Computed values

1. Y2CoGa8 in P4/mmm, r2SCAN structure: r2SCAN+SOC Sharvin conductance per unit area through the (001) plane 0.313 ×10¹⁵ S/m², Sharvin conductance per unit area through the (100) plane 0.580 ×10¹⁵ S/m², Sharvin conductance per unit area through the (110) plane 0.611 ×10¹⁵ S/m², Sharvin conductance per unit area through the (101) plane 0.561 ×10¹⁵ S/m², Sharvin conductance per unit area through the (111) plane 0.595 ×10¹⁵ S/m²
2. second intermediate in the aqueous cleavage of the Si-Ge bond of SiH2F-GeH3 (a cluster model of SiGe) by water, 3 further explicit waters, in pure water, associative path; at this point: with the bond broken and a new group on the center: B3LYP-D4/C-PCM d(Si–Ge) for the bond to the leaving group 4.244 angstrom, new Si–O bond length 1.635 angstrom, bond angle between the newly attached and departing groups 42 °
3. H loss from cyclo[C(CCH3)CCCHCH]* to the surface, giving cyclo[C(CCH2)CCCHCH]* + H*, on Ni/Si-terminated NiSi(111): rev-vdW-DF2 (remark: not checked against measurements) energy of reaction with all species adsorbed separately 0.07 eV
4. low-density a-InGaZnO4 (ρ = 4.75 g/cm³), O atom (bonded to 2 In and 1 Zn; 3.75 Å from the defect) at an O vacancy (charge +2; the missing O was bonded to 2 In and 1 Ga; nearest metals In at 2.2 Å, Ga at 2.3 Å, Zn at 2.8 Å and In at 3.3 Å): LAK on r2SCAN geometries (remark: such values missed their lab check; a learned potential made the glass; includes a lasting rearrangement of the glass) C_Q(¹⁷O) 3.61 MHz
5. aqueous Si(OSiH3)2(OH)-OSiH3 + OH⁻ reaction (Si–O cleavage, SiO2 cluster model), plus 3 explicit H2O, etchant conc. 1 M, proceeding associatively: ωB97M-V/C-PCM//B3LYP-D4 (remark: this method missed its lab check; the change with temperature is unreliable) log10 of the reaction rate per bond in 1/s from the Eyring equation at 80 °C with 1 M etchant 3.0
6. substitutional Nb–Te vacancy complex, with Nb at the Mo site, in freestanding monolayer 2H-MoTe2: rev-vdW-DF2 (remark: such values missed their lab check) (-/2-) level relative to the valence band maximum 1.76 eV, (-/2-) level's depth below the conduction band minimum -0.65 eV, CTL (-1/-2) w.r.t. vacuum -3.32 eV
7. the gas-phase dissociative electron attachment e⁻ + SiH3(NEtMe) → SiH2(NEtMe)⁻ + H: B2GP-PLYP-D3(BJ)//ωB97X-D3(BJ) (remark: not checked against measurements) thermochemical reaction threshold ΔE(0 K) 2.70 eV
8. cleavage of iodine from surface-bound SiFI, with SiF and I both staying adsorbed, on TaSi2(10-12) terminated by silicon: optB88-vdW//rev-vdW-DF2 (remark: the same calculation in rev-vdW-DF2 missed its lab check) intrinsic activation energy of the surface step, from the adsorbed reactant 0.11 eV
9. gaseous LaCl3(PH3)⁻, doublet, anion of: trichloro(phosphine)lanthanum: ωB97X-D3(BJ) ZPE 0.787 eV, lowest harmonic vibrational frequency 21 1/cm, maximum harmonic wavenumber ν̃_max 2485 1/cm
10. amorphous In-Ga mixed oxide with a molar In-to-Ga ratio of 1:5, Ga atom (neighbours O at 1.86, 1.86, 1.96, 2.01 and 2.02 Å; nearest metal Ga at 2.81 Å; 2.97 Å from the defect) at interstitial H (charge +1; as a hydroxyl; nearest metals Ga at 2.4 Å, Ga at 2.5 Å, In at 2.7 Å, Ga at 2.8 Å and Ga at 3.0 Å): LAK ΔSCF on r2SCAN geometries (remark: not checked against measurements; a learned potential made the glass; without the cell's charged background, about 0.2 eV higher per unit of positive charge) ΔBE(Ga 2p) relative to the Ga mean in the defect-free film -0.13 eV
11. the reaction SiH2SiH2* → 2 SiH2* on Si-terminated IrSi(011) (axes b < a < c): optB88-vdW//rev-vdW-DF2 (remark: not checked against measurements; an adsorbate has partly split; a pose with a barely broken bond is lower) energy of reaction with all species adsorbed separately -0.81 eV
12. Ru in P63/mmc, step along [0001] on the (10-10) surface, unreconstructed, terrace ending in a close pair of planes, one layer high, from the vicinal (2-1-10) surface with terraces 4.0 Å wide, lowest-energy edge termination in PBEsol, whose least coordinated atom is Ru with 7 neighbours: LDA on rescaled PBEsol geometries (remark: the same calculation in r2SCAN+rVV10 missed its lab check) formation energy per step-edge period 1194 meV, formation energy per unit length of step edge 283.0 meV/Å
13. wz-GaN with a cation-site Sc concentration of 8.33%, fully relaxed, single Ga44Sc4N48 SQS: LDA (remark: not checked against measurements) κ_⊥ (static, perpendicular to c, fixed strain) 10.04, ε_33^S (static) 11.29
14. In-Ga-Zn oxide (amorphous, 2:1:2 metal atomic ratio), Zn atom (neighbours O at 1.93, 2.03, 2.05 and 2.14 Å; H at 1.79 Å; nearest metal Zn at 2.88 Å; 1.79 Å from the defect) at interstitial H (charge -1; as H on metal; nearest metals Zn at 1.8 Å, In at 1.8 Å, Zn at 3.0 Å, Ga at 3.0 Å and In at 3.0 Å): HSE06 ΔSCF on r2SCAN geometries (remark: not checked against measurements; a learned potential made the glass; usually not the lowest form at this charge; includes a lasting rearrangement of the glass; without the cell's charged background, about 0.2 eV higher per unit of positive charge) ΔBE(Zn 2p) relative to the Zn mean in the defect-free film -0.08 eV
15. gas-phase reaction Ta(O)Me3 → Ta(O)Me2 + Me: a collision-limit estimate on CCSD(T)//PBE0-D3(BJ) (remark: not checked against measurements) upper-limit estimate of log10(k_∞ / s⁻¹) at T = 200 °C -18.8, upper-limit estimate of log10(k_∞ / s⁻¹) at T = 300 °C -12.3, upper-limit estimate of log10(k_∞ / s⁻¹) at T = 400 °C -7.7
16. InAl7N8 in Cm, Na on Al's site, an ordered alloy, on the 2a site with 4 N neighbours at a mean 1.91 Å: HSE06 full width at half maximum of the emission band at 300 K for electron capture at charge -1 0.56 eV
17. CH3N(CH)CH2(ads) → CH3N(C)CH2(ads) + H(ads) on Ni-terminated δ-Ni2Si(100) (axes b < a < c): optB88-vdW//rev-vdW-DF2 (remark: the same calculation in rev-vdW-DF2 missed its lab check) intrinsic activation energy of the surface step, from the adsorbed reactant 0.99 eV
18. gas-phase dissociative ionization e⁻ + HtBu-amd → tBu-amd + H⁺ + 2 e⁻, parent molecule: N,N'-di-tert-butylacetamidine: ωB97M-V//ωB97X-D3(BJ) thermochemical reaction threshold ΔE(0 K) 17.63 eV
19. N vacancy at the 180° domain wall on (10-10) in wurtzite AlN, zigzag inversion domain boundary IDB*, -2% biaxial strain in the basal plane, charge state +1, one defect per 92 Å² of wall area, wall kept planar as it moves: r2SCAN on r2SCAN+rVV10 geometries (remark: not checked against measurements) DW migration barrier, defect-free, same wall area 3.798 eV
20. In-Ga-Zn oxide (amorphous, 1:4:1 metal atomic ratio), O atom (bonded to 3 Ga; 3.36 Å from the defect) at an O vacancy holding one H (charge -1; as H on metal; the missing O was bonded to 1 In and 2 Ga; nearest metals Ga at 1.5 Å, In at 1.6 Å, Ga at 2.3 Å, Ga at 3.3 Å and Zn at 3.6 Å): r2SCAN (remark: not checked against measurements; a learned potential made the glass; metals trap two of the electrons, and in HSE06 such forms are almost never as stable as charge +1; without the cell's charged background, about 0.2 eV higher per unit of positive charge; with the core hole its sign may differ) initial-state O 1s binding energy relative to the average for oxygen in the defect-free film 0.03 eV, initial-state O 1s core-level binding energy shift relative to the same atom in the defect-free structure 0.03 eV
21. loss of one H atom from adsorbed IrH(PF3)3 to the Ir(111) surface, leaving Ir(PF3)3* and H*: RPBE//rev-vdW-DF2 (remark: the top lies below the separated reactants or products) intrinsic activation energy of the surface step, from the adsorbed reactant -0.09 eV
22. Si-I, silicon-germanium pair (Si_i–Ge_Si), charge -1, spin 1/2, about Cs symmetry, nucleus: Ge with 4 Si at 2.34 to 2.53 Å, part of the defect and with the most spin: PBEsol on HSE06 geometries (remark: probably depends on the cell's size; sensitive to the k-mesh) Voronoi spin population of the atom 0.090 electrons
23. the aqueous cleavage of the Si-O bond of Si(OH)3-OSiH3 (a cluster model of SiO2) by HF with HCl, 3 further explicit waters, etchant at 1 mol/L, its parts already together, associative path: PBE0-D3(BJ)/SMD//B3LYP-D4 (remark: this method missed its lab check) Gibbs free energy barrier at 25 °C (largest rise from the reactants or any preceding minimum) 60.2 kJ mol⁻¹, log10 of the reaction rate per bond in 1/s from the Eyring equation at 25 °C with the preassociated etchant complex at 1 M 2.3
24. CH3NC(CH3)NCH2 adsorbed on the Al/Ni-terminated NiAl(110) surface: RPBE//rev-vdW-DF2 (remark: the same calculation in rev-vdW-DF2 missed its lab check) surface binding energy of the adsorbate, E_b (negative if bound) -0.96 eV, E_f [CH4(g)/NH3(g)/H2(g) reference] 5.82 eV
25. an extra B atom in amorphous WN, relaxed from the largest voids, mean over sites: RPBE on r2SCAN geometries (remark: not checked against measurements; a learned potential made the glass; the glass settled further at some sites) insertion energy relative to bulk B 0.26 eV
26. SiH2Cl2 adsorbed on chlorinated rutile TiO2(110), with 2.6 terminal Cl and 2.6 bridging Cl per nm², coverage 0.87 per nm², intact: r2SCAN+rVV10 (remark: not checked against measurements; depends on the slab's thickness; at best metastable, as a reacted form is lower in r2SCAN+rVV10) adsorption energy, negative when adsorption is favourable -0.72 eV
27. Ge_Al point defect in the uppermost plane of the Al-terminated (110) facet of γ-TiAl, reference cell for Miller indices: 4 atoms: BEEF-vdW on rescaled rev-vdW-DF2 geometries (remark: the same calculation in rev-vdW-DF2 missed its lab check on pure metals) substitutional formation energy E_form (Ge supplied by solid germanium, Al removed to solid aluminum) -0.58 eV, E_seg (vs. equivalent site 5.5 Å deep, negative when this site is preferred) -0.44 eV
28. gas-phase dissociative electron attachment e⁻ + Ge(OEt)2 → Ge(OEt)⁻ + OEt: ωB97M-V//ωB97X-D3(BJ) (remark: not checked against measurements; a structure keeps a stray imaginary mode) thermochemical reaction threshold ΔE(0 K) 3.27 eV
29. polar orthorhombic (Pca21) HfO2 with Sr on 9.38% of the cation sites and compensating vacancies on 4.69% of the O sites, stress-free, one quasi-random Hf29Sr3O61 cell: HSE06 (remark: the polar phase is strongly distorted) direction-averaged clamped-strain static permittivity 35.1, clamped static relative permittivity along a (long axis) 23.8, static dielectric tensor component ε_22 at constant strain 32.8, static dielectric tensor component ε_33 at fixed strain, with 3 along the polar axis c 48.7
30. reaction CF3CHFCHF2(g) + e⁻ → CHF2CHCF3⁻(g) + F(g), parent molecule: 1,1,1,2,3,3-hexafluoropropane: r2SCAN-D4//ωB97X-D3(BJ) (remark: not checked against measurements) thermochemical reaction threshold ΔE(0 K) 2.23 eV
31. fcc Cu, vacancy-assisted diffusion of substitutional silver on copper sites, path: the lowest for long-range travel: PBEsol (remark: this method missed its lab check) minimum eigenvalue of ΔP_ij = P_ij(saddle) − ⟨P_ij(ground state)⟩, averaged over orientations, P being the elastic dipole tensor (positive for expansion) -1.2 eV, ΔP_2 (ΔP_1 ≤ ΔP_2 ≤ ΔP_3), principal values of the saddle-point elastic dipole minus the orientation-averaged ground-state dipole, positive = expansive 0.2 eV, largest principal value of the saddle-point elastic dipole tensor relative to the orientationally averaged ground-state dipole tensor (positive for lattice expansion) 6.0 eV
32. the gas-phase ion-pair formation e⁻ + MoFCl3 → MoFCl2⁺ + Cl⁻ + e⁻: PBE0-D3(BJ)//ωB97X-D3(BJ) (remark: not checked against measurements) thermochemical reaction threshold ΔE(0 K) 8.96 eV